crystal  symmetry  case  functional  remark  result
Si(100)-(2×1) surface with every surface dimer terminated by one Cl per atom  -  etch step Cl(g) → Cl (on the site's own Si), with the surface's Ge-Si (the named bond) parted (the first reaction of Cl• near the Si-Ge back bond of (*Ge)(*Si)SiCl2; once the site has reacted with 1 Cl2; Ge in place of one of the site's Si neighbours), lateral cell area of 1.18 nm²  HSE06-D3(BJ)//r2SCAN+rVV10 with a ωB97M-V cluster correction  r2SCAN+rVV10 missed its lab check on barriers; another bond may react more easily; includes the strain of a crowded layer; semilocal DFT tends to lower or remove radicals' barriers; the path was followed in a higher electronic state; the saddle may be that of another motion  reaction barrier with respect to the adsorbed reactant 0.05 eV; activation energy of the reverse reaction 2.59 eV
a-Al2O3 with a surface OH coverage of 7.2 per nm²  -  reaction O-H* + AlMe2(OiPr) → O-AlMe(OiPr)* + CH4 (AlMe2(OiPr) = isopropoxodimethylaluminium), lateral cell area: 1.11 nm²  rev-vdW-DF2//r2SCAN+rVV10  not checked against measurements; one patch of a glass that a learned potential made; the slab has a lower form  reaction energy from the separated reactants to the adsorbed products -3.09 eV; reaction energy from the separated reactants to the separated products -2.98 eV; desorption energy of the gaseous by-product 0.11 eV
cyclo[CCCCH(O)CH]* on Ru(10-15)  -  -  r2SCAN+rVV10//rev-vdW-DF2  the same calculation in rev-vdW-DF2 missed its lab check  ΔE_form with H2O, CH4 and H2 gases as the energy reference 6.31 eV
a-SiO2/a-InGaZnO4 stack (model 2)  -  mean line of the regular Zn atoms inside the amorphous InGaZnO4 in a stack  PBEsol ΔSCF on HSE06 geometries  one small model of the interface  Zn 2p3/2 photoelectron binding energy E_b (from the a-InGaZnO4 valence-band top, scale anchored to one experimental line) 1019.78 eV
isolated system of one neutral hydrogen atom and one neutral argon atom  -  lowest electronic state found, positive when Ar carries the partial positive charge  scalar-relativistic r2SCAN  -  μ(R = 2 Å) 0.63 D; μ(R = 2.2 Å) 0.42 D; μ(R = 2.4 Å) 0.26 D; μ(R = 2.6 Å) 0.16 D
dried amorphous SiO2, with strained, exposed Si and 1.4 free OH per nm²  -  C atom (bonded to H and 2 O) of intact adsorbed HCOOH, coverage 0.69 per nm²  HSE06 ΔSCF on r2SCAN+rVV10 geometries  not checked against measurements; one small patch, and a learned potential made the glass; the surface is metastable, as it has a lower form; at best metastable, as a reacted form is lower; less sure, as electrons probably drifted into a level that the hole pulls down  C 1s core-level shift relative to C bonded to H and 2 O in gas-phase HCOOH 1.17 eV
isolated system of one neutral technetium atom and one neutral cadmium atom  -  lowest unrestricted SCF solution located  scalar-relativistic r2SCAN  -  excess of α over β electrons at an interatomic distance of 1.4 Å 1; excess of α over β electrons at an interatomic distance of 1.5 Å 1; excess of α over β electrons at an interatomic distance of 1.6 Å 3; excess of α over β electrons at an interatomic distance of 1.8 Å 3; excess of α over β electrons at an interatomic distance of 2 Å 3; excess of α over β electrons at an interatomic distance of 2.2 Å 5
tetragonal (P42/nmc) ZrO2 with Y on 6.25% of the cation sites and compensating vacancies on 1.56% of the O sites  -  clamped to the polar phase's (001) plane at -1% biaxial strain, in its own lowest orientation, one quasi-random Zr30Y2O63 cell  HSE06 on r2SCAN+rVV10 geometries  not checked against measurements  theoretical band gap (counting any defect levels) 5.7 eV
wurtzite GaN with Sc on 41.7% of the cation sites  -  (0001) film at +1% biaxial strain, one quasi-random Ga28Sc20N48 cell, uniform polarization reversal through the layered hexagonal structure  r2SCAN  not checked against measurements  barrier height for polarization switching 213.7 meV per formula unit; energy difference between the reversed and initial states at fixed dopant positions -1.4 meV per formula unit
amorphous InGaZnO4 network  -  reaction In-O + H2O → In-OH + H-O of one molecule with one In-O bond, one 2.12 Å bond, chosen for its low-lying saddle point, between the attacked In (bonded to 6 O) and the leaving O (bonded to 1 Zn and 2 In, at 116° and 138° to the bond)  PBE0-D3(BJ) on r2SCAN+rVV10 geometries  not checked against measurements; a learned potential made the glass; other bonds change too; the search is unsure in glasses with a metal  E(pre-reaction complex) − E(empty glass) − E(free molecule) -0.21 eV
cyclo[CCHCHCCHCH] adsorbed on W(110)  -  -  rev-vdW-DF2  this method missed its lab check  formation energy referenced to gas-phase CH4 and H2 5.14 eV
dissociation step *Zn(C2H5)Cl → *ZnCl + *C2H5 on the (110) facet of Mo  -  -  r2SCAN+rVV10//rev-vdW-DF2  the same calculation in rev-vdW-DF2 missed its lab check; only an estimate, as no saddle converged; a reactant or product has no intact minimum  transition-state energy referenced to the vapour-phase reactant -0.47 eV
tetragonal hafnium silicon telluride  P4/nmm  crystal structure from r2SCAN  LAK + Boltzmann transport with a constant mean free path  the same calculation in r2SCAN missed its lab check; without dispersion, so weakly bound layers or chains may lie too far apart; so anisotropic that a polycrystal's value can lie far from the mean  apparent carrier concentration from the magnitude of the mean Hall coefficient at 295 K 1.06 ×10²² cm⁻³; μ_H/λ at 295 K (mean free path λ in nm) 2.09 cm² V⁻¹ s⁻¹
MoSi2  I4/mmm  free-standing 0.59 nm thick (101) film, 6 atomic layers, both faces Si-terminated and cut 0.99 Å above the next Mo layer, with 7.4 Cl atoms/nm² adsorbed in an ordered layer on the top face, 300 K, current along [010], by projection on atomic spheres  r2SCAN  the adsorbed atoms are so close that they probably repel and overlap  relative contribution of adsorbed chlorine to the ballistic conductance 1.0 %; fraction of the ballistic conductance carried by layer 1 from the top (Si) 1.7 %; fraction of the ballistic conductance carried by layer 2 from the top (Mo) 30.7 %; fraction of the ballistic conductance carried by layer 3 from the top (Si) 2.5 %; fraction of the ballistic conductance carried by layer 4 from the top (Si) 2.5 %; fraction of the ballistic conductance carried by layer 5 from the top (Mo) 50.9 %
zinc substituting for hafnium near the interface of amorphous HfO2 on amorphous InGaZn4O7  -  at a depth of 4.7 Å in amorphous HfO2 from interface 1, 7-fold coordinated by O  HSE06  one site in one model; its depth differs with its charge; this method missed its lab check; includes rebonding  total mass-weighted displacement, 0/-2 17.9 amu^½ Å
C15 Mo2Zr  Fd-3m  -  r2SCAN + SOC + Boltzmann transport  the same calculation in r2SCAN missed its lab check  electron mean free path at 295 K, ρλ/ρ_ph 9.32 nm; λ_e (current-weighted, T = 295 K) 10.2 nm